Computed values

Sn4Zn4Se7Te in P3m1
functional: GGA-PBEsol
formation energy: -0.38 eV/atom

UNi4Al in F-43m, (001)-plane biaxial strain: +1%
functional: r²SCAN
density: 10.40 g/cm³
mean distance to the nearest neighbour: 2.520 Å
shortest distance from Al to its first shell of neighbours: 2.797 Å
longest distance from Al to its first shell of neighbours: 2.959 Å
strain normal to the (001) plane: -1.208 %

As2O3 in R3m
functional: HSE06+D3
mean electron effective mass: 0.40 m_e

Nb3TaTi4 in P4/mmm
functional: MACE-MPA-0 (machine-learned potential)
remark: doubtful: it relaxed to a cell whose proportions differ from the given one's by over 8%; without LO-TO splitting
highest zone-center phonon frequency: 177 cm-1

Pt3Al4 in R-3m
functional: r²SCAN
volume: 15.4 Å³/atom

Cd2Hg2Se3S in Pm
functional: SevenNet-0 (machine-learned potential)
volume: 29.5 Å³/atom

Mn2FeAl2B2 in Cmmm
functional: r²SCAN
density of states within about 0.2 eV of the Fermi level: 0.451 states/eV per atom

CuGaTi2O6 in R3
functional: GGA-PBEsol
lattice constant a: 5.050 Å
lattice constant c: 13.67 Å
density: 5.364 g/cm³
mean distance to the nearest neighbour: 1.905 Å
shortest distance from Ti to its first shell of neighbours: 1.887 Å
longest distance from Ti to its first shell of neighbours: 2.090 Å

BaSrAgBi in F-43m, (111)-plane biaxial strain: -2%
functional: r2SCAN0
energy relative to the unstrained cell: 5.948 meV/atom
mean in-plane stress, positive in tension: -1.224 GPa

BeSe2 in Pnnm
functional: HSE
volume: 17.5 Å³/atom

HfZrPt2Pd4 in P4/mmm, +1.6% biaxial strain parallel to (110), zero out-of-plane strain
functional: r²SCAN
mean distance to the nearest neighbour: 2.829 Å
shortest distance from Pt to its first shell of neighbours: 2.835 Å
longest distance from Pt to its first shell of neighbours: 2.879 Å

calcium ferrite-type CaAl2O4, (001)-plane biaxial strain: -3%
functional: HSE
theoretical smallest direct gap: 6.532 eV

AlPb2NbO6 in Amm2
functional: r²SCAN
density: 8.505 g/cm³
mean distance to the nearest neighbour: 2.035 Å
lattice constant a: 7.817 Å
lattice constant b: 5.604 Å
lattice constant c: 5.618 Å
mean distance from the Al site to its 6 nearest neighbours: 1.966 Å

Ge6TeSe3S2 in P1, (001)-plane biaxial strain: -2%
functional: SevenNet-l3i5 (machine-learned potential)
volume: 24.0 Å³/atom

CuSn2 in Fm-3m
functional: PET-MAD-S 1.6 (machine-learned potential)
volume: 22.5 Å³/atom

CrSn2 in P6222
functional: HSE
theoretical band gap: 0.00 eV